Computed values

P63/mmc TaS2(0001) on R-3m NaTlO2(10-14) / r2SCAN+rVV10 / shortest interatomic distance across the interface 3.08 Å / interfacial dipole shift 0.789 eV
BaAu2O4(112) contacted by Ba3SnO(110) / r2SCAN+rVV10 with HSE06 band edges (remark: this method failed a lab check: a barrier's change between two metals on one substrate) / n-type barrier height 1.21 eV / p-type barrier height 1.80 eV
Ba0.5Pb0.5Hf0.5Ti0.5O3/Ba0.5Sr0.5Zr0.75Sn0.25O3 heterojunction grown on Ba0.5Pb0.5Hf0.5Ti0.5O3(001) / a dielectric-dependent hybrid with spin–orbit coupling (remark: this method failed a lab check: barrier for electrons) / barrier height for electrons going from the first layer to the second layer 1.48 eV
amorphous SiO2/HfO2 with an oxide layer of 75% Mg and 25% Ge / r2SCAN meta-GGA (remark: a learned potential made the glass) / gate threshold voltage shift -0.305 V / change in thickness on adding the layer 1.77 Å / relative energy per cation (crystalline oxide = 0) 0.135 eV
BaCu2S2(001) grown on Te(10-10) / r2SCAN+rVV10 with HSE06 band edges / barrier height for holes going from the film to the substrate -0.588 eV / barrier height for electrons going from the substrate to the film 1.03 eV
Ta2PdTe6 bilayer / r2SCAN+rVV10 (remark: this method failed a lab check: work of separation) / work of adhesion 0.351 J m⁻²
monolayer SnS2 on TiSe2 / r2SCAN+rVV10 with HSE06 band edges (remark: this method failed a lab check: a barrier's change between two contacts, against spectra) / n-type barrier height 0.519 eV / p-type barrier height 1.94 eV
interface between Cd(0001) and Sc2O3(110) / r2SCAN+rVV10 / metal–substrate distance 2.49 Å